{"compound": "Hg₂MgTe₄Zn", "space_group": "Pm, No. 6", "system": "at 3 GPa", "method": "PBEsol", "calculated band gap [eV]": 0.28}
{"compound": "N₂NbTa", "space_group": "Pmm2, No. 25", "system": "Pmm2 order with 33% unlike pairs", "method": "r²SCAN", "remark": "doubtful: it includes the strain energy of another functional's geometry", "energy relative to the Pmm2 order with 17% unlike pairs [meV/atom]": -1.195}